Computed values

crystal  symmetry  system  theory  remark  result
clean Si(001)-2×1, strained by +1.5% in its plane  -  reaction AsH3(g) → AsH2* + H* (dissociative adsorption) at the two atoms of one dimer (bare Si and bare Si), 2.44 nm² cell  transition-state theory on RPBE//r2SCAN+rVV10  r2SCAN+rVV10 missed its lab check on barriers  log10 k_ads→TS (k in s⁻¹) at 800 °C 10.7; log10 k_ads→TS (k in s⁻¹) at 1000 °C 11.0
amorphous Si₃N₄ with 4.3×10¹⁴ cm⁻² NH₂ and 4.3×10¹⁴ cm⁻² NH  -  reaction N-H* + HfCl4 → N-HfCl3* + HCl at a full inhibitor layer of butyltrihydroxysilane (bound by Si(nBu)(OH)3 + NH2* → SiC4H11O3* + NH3; 3.4 per nm²), less one molecule per cell,, surface cell area 1.16 nm²  r2SCAN+rVV10  not checked against measurements; its edge-sharing tetrahedra may be unusually reactive; one patch of a glass that a learned potential made; the reference layer relaxed to a lower form; the separated products may be too high; the slab has a lower form  energy of the separated products relative to the separated reactants 0.60 eV
bare TiN(100) slab  -  reaction [C6H13S]* + MoCl5 → Cl* + [C6H13S]MoCl4 at a full inhibitor layer of hexanethiol (bound by HexSH → C6H13S* + ½ H2; 5.6 per nm²), 1.78 nm² surface unit cell, gas-phase pressure of 10 Pa  transition-state theory on rev-vdW-DF2//r2SCAN+rVV10  not checked against measurements; a higher saddle may lie on the way; from a constrained structure, not a true saddle; with estimated vibrations  log10 of the reactive sticking coefficient at 400 °C -22.7
substitutional nitrogen impurity (N_O) in amorphous In-Ga-Zn-O of composition In:Ga:Zn = 2:2:1  -  n-type limit (EF at the CBM), chemical potentials set by ½N₂ and ½O₂, original first shell of the O site: Ga at 1.79 Å, In at 2.10 and 2.12 Å  HSE06  a learned potential made the glass; not checked against measurements, and a related check on crystals missed; a single hole may be bound too weakly; one site in one model  formation energy of the defect in the 0 charge state 4.56 eV
Σ19 (116)[11̄0] symmetric tilt bicrystal of bcc Mo with F at the grain boundary  -  interstitial dopant, areal concentration 1.63×10¹⁸ m⁻²  r²SCAN  -  shortest fluorine-molybdenum distance 2.21 Å; Bader charge qB of the F impurity -0.83 e; Δδn (normal expansion, relative to clean GB) 0.08 Å
Ta  Im-3m  in compression along [100], other stresses relaxed  r²SCAN  -  true compressive stress at 0.8% compression 1.14 GPa; true compressive stress at 2% compression 2.98 GPa; true compressive stress at 4% compression 5.91 GPa; true compressive stress at 5% compression 7.16 GPa; true compressive stress at 5.5% compression 7.40 GPa; true compressive stress at 6% compression 7.21 GPa
organosilicate glass (SiCOH) with CH2 as a quarter of its bridges (modelled as Si32C16O48H32)  -  reaction Si-O + NH3 → Si-NH2 + H-O of one molecule with one Si-O bond, at one 1.62 Å bond picked as typical, with the attacked Si bonded to 4 O, and the leaving O to 2 Si at an angle of 136° to the bond, with the molecule beside it, before it reacts  r2SCAN+rVV10  the glass is a bond-switching model  r(Si_attacked–O_leaving) 1.63 Å; Si(attacked)–N(molecule) distance 3.40 Å; separation of the migrating hydrogen from the molecule-derived nitrogen 1.02 Å; O(leaving)–H(transferred) distance 3.56 Å
gaseous RuOCl⁺  -  singlet, cation of: chlorooxoruthenium  r2SCAN-D4//ωB97X-D3(BJ)  -  Eel(S = 1) − Eel(S = 0) 0.18 eV; singlet → quintet electronic energy change ΔE 0.04 eV
amorphous In-Ga-Zn oxide (In:Ga:Zn = 1:1:2)  -  O atom (bonded to 1 Ga and 2 Zn; 2.00 Å from the defect) at an O vacancy holding two H (charge +2; as one H on metal and a hydroxyl; the missing O was bonded to 3 In and 1 Zn; nearest metals Zn at 1.9 Å, In at 2.0 Å, In at 2.3 Å, In at 2.9 Å and Zn at 3.7 Å)  HSE06 on r2SCAN geometries  such values missed their lab check; a learned potential made the glass  C_Q(¹⁷O) -4.27 MHz
Sn-substituted perovskite SrTiO₃ (3 Sn on Ti sites per 8 formula units)  -  one SQS supercell relaxed to zero stress, P1 symmetry, apc ≤ bpc ≤ cpc, monodomain, fixed-strain response at T = 0 K  PBEsol  the same calculation in r2SCAN+rVV10 missed its lab check; a very soft mode makes the permittivity uncertain along one axis; functionals disagree over twofold along one direction; functionals disagree on how polar it is; the cell is polar, so this may be a frozen ferroelectric's response; omits the quantum motion that keeps real SrTiO3 non-polar  lowest principal static dielectric constant 45.6; second-largest principal static dielectric constant 79.4; largest principal static dielectric constant 97.0
surface reaction cyclo[CH(SiCl₃)CHCHCHCH]* → cyclo[CH(SiCl₂)CHCHCHCH]* + Cl* on a C54-TiSi₂(111) surface terminated by Si  -  -  RPBE//rev-vdW-DF2  -  transition-state energy referenced to the vapor-phase reactant 1.33 eV
dissociative electron capture by gaseous PdOBr to give PdO + Br⁻  -  -  PBE0-D3(BJ)//ωB97X-D3(BJ)  not checked against measurements  thermochemical onset at 0 K -0.62 eV
bare Co(0001)  -  tetrakis(dimethylamido)hafnium adsorbed on a full inhibitor layer of aniline (bound by aniline → C6H6N* + ½ H2; 2.0 per nm²), less one molecule per cell,, 1.47 nm² cell, gas at 10 Pa  transition-state theory on r2SCAN+rVV10  not checked against measurements; it binds more strongly between the inhibitors; rates may be too high at low temperature; with estimated vibrations  log10 of the fractional coverage of physisorbed or chemisorbed intact molecules in equilibrium with the gas at 250 °C, not counting reactions -4.0
the gas-phase ion-pair formation e⁻ + TaEtCl → TaCl⁻ + C2H5⁺ + e⁻  -  -  r2SCAN-D4//ωB97X-D3(BJ)  not checked against measurements; a ground state's spin is unsure  thermochemical onset at 0 K 10.36 eV
H interstitial in amorphous In-Ga-Zn-O (In:Ga:Zn = 5:1:6)  -  charge -1, as a hydroxyl whose O is bonded to Zn at 2.15 Å, Zn at 2.20 Å, In at 2.25 Å, In at 2.61 Å, with the next O 1.63 Å from H  r²SCAN  a learned potential made the glass; this method's wavenumbers just missed their lab check  harmonic ν(O-H) 3066 cm^-1; r(O–H) 0.998 Å; net atomic charge of H from Bader analysis 0.60 e
electron-induced dipolar dissociation of gaseous IrF₂ into F⁻ and IrF⁺  -  -  PBE0-D3(BJ)//ωB97X-D3(BJ)  not checked against measurements  thermochemical onset at 0 K 10.99 eV
Sn_In + H near the interface of amorphous Al₂O₃ on amorphous In₃GaZn₂O₈  -  at a depth of 6.6 Å in amorphous In₃GaZn₂O₈ from interface 1  HSE06  one site in one model  total spin magnetization in charge state +2 0.00 μB
perovskite-phase BaTiO₃ with Y occupying 1 of the Ti sites and F occupying 1 of the O sites in 8 formula units  -  most stable configuration found, fully relaxed cell, P1 symmetry  HSE06 on r2SCAN+rVV10 geometries  not checked against measurements  computed bandgap 3.88 eV
gas-phase dissociative ionization e⁻ + GeMe3I → GeMe2I + CH3⁺ + 2 e⁻  -  -  r2SCAN-D4//ωB97X-D3(BJ)  not checked against measurements  thermochemical onset at 0 K 13.20 eV
D023 Al₃Zr  I4/mmm, no. 139  orientation-averaged, single crystal, totally diffuse boundaries (p = 0), ZrAl3-type D0₂₃  RPBE + a Boltzmann size-effect model  not checked against measurements; its bulk resistivity comes from a calculation that missed its lab check  resistivity of a 5 nm wide square wire at 295 K 55.8 micro-ohm cm; resistivity of a 10 nm wide square wire at 295 K 33.8 micro-ohm cm; resistivity of a 20 nm wide square wire at 295 K 22.6 micro-ohm cm; resistivity of a 50 nm wide square wire at 295 K 16.0 micro-ohm cm
wurtzite AlN doped with 4.17% Dy on the cation sites  -  zero pressure, one Al₄₆Dy₂N₄₈ SQS  HSE06  the same calculation in r2SCAN+rVV10 missed its lab check  kt² 7.7 %
low-density amorphous structure of InGaZnO₄ at 5.24 grams per cubic centimetre  -  In atom (bonded to 6 O at 2.09 to 2.38 Å), quenched, defect-free, sample ID 8  r2SCAN with semicore states  such values missed their lab check, which had only other elements; a learned potential made the glass  ¹¹⁵In quadrupolar coupling constant C_Q 219 MHz
isolated neutral Sc–Tl diatomic system  -  lowest electronic state found, relative to the separated-atom limit  scalar-relativistic ωB97M-V  not checked against measurements; lacks spin-orbit coupling, which matters here  interatomic potential at 1.6 Å 18.81 eV; interatomic potential at 1.8 Å 8.878 eV; interatomic potential at 2 Å 4.071 eV; interatomic potential at 2.2 Å 1.497 eV; interatomic potential at 2.4 Å 0.214 eV; interatomic potential at 2.6 Å -0.344 eV
amorphous In-Ga-Zn oxide (In:Ga:Zn = 2:1:2)  -  In atom (bonded to 5 O and 1 H; to 5 O without the defect; 2.11 Å from the defect) at an O vacancy holding one H (charge -1; as H on metal; the missing O was bonded to 3 In and 1 Ga; nearest metals Ga at 1.6 Å, In at 2.2 Å, In at 2.4 Å, In at 2.5 Å and Ga at 3.4 Å)  r²SCAN  such values missed their lab check, which had only other elements; a learned potential made the glass; it may ionize in a larger cell; metals trap two of the electrons, and in HSE06 such forms are almost never as stable as charge +1; includes a lasting rearrangement of the glass  ¹¹⁵In quadrupolar coupling constant C_Q -234 MHz; EFG asymmetry parameter η 0.73
third transition state in the aqueous cleavage of the Si-O bond of Si(OH)3-OSiH3 (a cluster model of SiO2) by HF with acetic acid  -  3 further explicit waters, etchant at 1 mol/L, its parts already together, associative path; at this point: 2 H transfers  ωB97M-V/SMD//B3LYP-D4  -  Wiberg bond order (WBO) of the silicon–oxygen bond to the leaving group 0.46; intrinsic atomic orbital (IAO) charge on the Si center 1.92 e; leaving O atom charge (IAO) -0.94 e
Si nitride Si-N bond cleavage by H₃PO₄ + H₃O⁺ (Si(OH)₃-NHSiH₃ cluster, water as solvent)  -  3 extra explicit H2O, [preassociated etchant] = 1 M, associative mechanism  ωB97M-V/C-PCM//B3LYP-D4  this method missed its lab check; ωB97M-V's Si-N barriers are far below those from measured etch rates  effective activation Gibbs energy at 25 °C (maximum rise above the lowest preceding minimum, reactants included) 31.8 kJ/mol; lg(k/s⁻¹) per bond from Eyring theory at 25 °C and c(preassociated etchant) = 1 mol/L 7.2
α-quartz SiO2  P3221  C on Si's site next to Sn on Si's site, charge +1, C1 symmetry  HSE06 at r2SCAN's lattice  -  ⟨d(C–O)⟩ over 3 O neighbors of the defect C 1.274 Å
La₅B₂N₆  C2/m, no. 12  relaxed using the r2SCAN functional, b the shortest axis and a the longest  PBEsol + Boltzmann transport with a constant mean free path  not checked against measurements  relative resistivity change in a transverse magnetic field (orbital effect, averaged over three axes, B times mean free path of 100 T nm) 0.40 %; relative resistivity change in a transverse magnetic field (orbital effect, averaged over three axes, B times mean free path of 1000 T nm) 25 %; orbital LMR at B × MFP = 100 T nm (mean of three axes) 0.070 %; orbital LMR at B × MFP = 1000 T nm (mean of three axes) 3.6 %
Si in place of one Cu atom 3.6 Å below the Cu(100) surface  -  -  r2SCAN+rVV10 on rescaled rev-vdW-DF2 geometries  the same calculation in rev-vdW-DF2 missed its lab check on pure metals  substitution energy of Si for Cu relative to bulk Si and bulk Cu -0.32 eV; E_seg (vs. equivalent site 5.4 Å deep, negative when this site is preferred) 0.02 eV
polar orthorhombic (Pca21) Hf0.5Zr0.5O2 with Ca on 3.12% of the cation sites, compensating vacancies on 1.56% of the O sites and uncompensated vacancies on 3.12% of the O sites  -  stress-free, one quasi-random Zr16Hf15CaO61 cell, single domain, axis 1 the long one and 3 along the polarization as counted from fluorite  r2SCAN+rVV10  not checked against measurements  piezoelectric charge coefficient (d33) -2.1 pm/V; piezoelectric charge coefficient (d31) -1.4 pm/V; piezoelectric charge coefficient (d32) -2.4 pm/V; piezoelectric charge coefficient (d15) -0.7 pm/V; piezoelectric charge coefficient (d24) 8.5 pm/V; d33,f with in-plane substrate clamping, along c -3.30 pm/V
Gd-doped polar orthorhombic HfO₂ (Pca2₁) with Gd on 12.5% of cation sites and charge-compensating vacancies on 3.12% of O sites  -  zero external stress, one special quasi-random Hf₂₈Gd₄O₆₂ cell, domain-wall-free switching with interchange of the spacer and polar layers  PBEsol  the same calculation in r2SCAN+rVV10 missed its lab check; real films switch at far lower fields  forward intrinsic coercive field (maximum-slope estimate from the switching path) 9.1 MV/cm; homogeneous-switching coercive field from the path's steepest slope, backward 2.0 MV/cm
isolated neutral V–Ru diatomic system  -  lowest electronic state found, relative to the separated-atom limit  scalar-relativistic ωB97M-V  not checked against measurements  interatomic potential at 0.6 Å 953.2 eV; interatomic potential at 0.7 Å 526.1 eV; interatomic potential at 0.8 Å 292.1 eV; interatomic potential at 0.9 Å 166.4 eV; interatomic potential at 1 Å 96.21 eV; interatomic potential at 1.1 Å 55.18 eV